Computed values

formula & case & functional & result \\
\hline
aluminum nitride & $\mathrm{Ga_{Al}}$–$\mathrm{N_{i}}$, charge +1, Cs symmetry, local vibrational mode: the only one, mainly a stretch of N-N & RPBE at r2SCAN's lattice & harmonic wavenumber 1480 cm-1 \\
metathesis reaction WH$_{3}$(O)Cl + AlH$_{3}$ → WH$_{4}$(O) + AlH$_{2}$Cl in the gas phase & - & ωB97X-D3(BJ) & W-H distance (new bond in the first product) 1.78 Å; W-H Mayer bond order (new bond in the first product) 0.95; Hirshfeld charge on the W in the first product 0.59 e; Al-Cl distance (new bond in the second product) 2.10 Å; Al-Cl Mayer bond order (new bond in the second product) 1.18; Hirshfeld charge on the Al in the second product 0.52 e \\